{"compound": "Mg₆RhIn", "space_group": "R3̄m", "method": "DFT-r2SCAN", "mean Bader basin volume V_Bader of Mg [Å³]": 7.7, "mean Bader basin volume V_Bader of Rh [Å³]": 58.3, "mean Bader basin volume V_Bader of In [Å³]": 50.1}
{"compound": "SrLaZn₂", "space_group": "P4/mmm", "method": "DFT-r2SCAN", "absorptive part of the interband relative permittivity at 0.5 eV": 51, "absorptive part of the interband relative permittivity at 0.75 eV": 48, "absorptive part of the interband relative permittivity at 1 eV": 34, "absorptive part of the interband relative permittivity at 1.25 eV": 21, "absorptive part of the interband relative permittivity at 1.5 eV": 21, "absorptive part of the interband relative permittivity at 2 eV": 17}
{"compound": "MgBe₂Br₆", "space_group": "C2/c", "method": "r²SCAN+rVV10", "DOS effective mass m_d* of the conduction band [m0]": 0.38, "effective density of states at the conduction band edge at 300 K [per cm³]": 6e+18, "CB1–CB2 separation [eV]": 1.06, "m_h [m0]": 3.1, "density of states effective mass of holes [m0]": 4.5, "effective density of states in the valence band at 300 K [per cm³]": 2.4e+20}
{"compound": "PbLaCoSbO6", "space_group": "Pc", "method": "r²SCAN+U", "La 4f orbital occupancy per atom": 0.2, "DOS-weighted average of E − E_VBM over occupied La 4f states [eV]": -2.44, "Co 3d orbital occupancy per atom": 7.2, "DOS-weighted average of E − E_VBM over occupied Co 3d states [eV]": -2.76, "Sb 5s orbital occupancy per atom": 0.7, "DOS-weighted average of E − E_VBM over occupied Sb 5s states [eV]": -8.57}
{"compound": "K₄CdV₅O₁₅Cl", "space_group": "P4", "method": "DFT-r2SCAN", "modulus of rigidity (G) [GPa]": 19.6, "Young's modulus of elasticity [GPa]": 50.3, "Poisson's coefficient ν": 0.28, "volumetric mass density [g/cc]": 3.01, "bulk modulus B [GPa]": 32.5, "universal anisotropy index A^U": 1.3}
{"compound": "YCrO₃", "space_group": "R3̄c", "method": "DFT-r2SCAN", "mean Cr spin magnetic moment including the spin polarization it induces [μB]": 2.93}
{"compound": "La₃Ge₅", "space_group": "P6̄2c", "method": "DFT-r2SCAN", "resistivity–mean free path product along the worst axis [×10⁻¹⁶ Ω m²]": 123}
{"compound": "CeVBr₆", "space_group": "C2/m", "method": "r²SCAN+U+rVV10", "electron effective mass m* [m0]": 13.00}